First-principles data

Calculations on subsurface interstitial B under the Al/Ru-terminated RuAl(110) surface (1.3 B atoms/nm², most stable site 2.15 to 4.3 Å deep) with r²SCAN+rVV10 on rescaled rev-vdW-DF2 geometries (remark: the same calculation in rev-vdW-DF2 missed its lab check on pure metals; the slab may have a lower magnetic state) yield a ΔE$_{abs}$ for BH$_{3}$(g) → B(abs) + 3/2 H$_{2}$(g) (negative if exothermic) of -0.25 eV and a relative energy vs. surface B of 1.10 eV. With LAK ΔSCF on r²SCAN geometries, we obtain for an O atom (bonded to 3 Hf at 2.08 to 2.16 Å and 1 Ti at 2.23 Å; 2.9 Å from the defect's centre; 2.2 Å into the monoclinic HfO2(010) from the electrode's outer plane) at an O vacancy (2.2 Å into the monoclinic HfO2(010) from the electrode's outer plane) in a stack of monoclinic HfO$_{2}$(010) sandwiched between TiN(001) electrodes (remark: atoms' shifts narrowly missed their lab check; one small model of the interface; the stack has a lower, rebuilt form; the shift's zero is unsure by a few tenths of an eV) an O 1s XPS chemical shift relative to the average binding energy 3–5.5 Å from the metal electrode in defect-free monoclinic HfO$_{2}$(010) of 0.20 eV.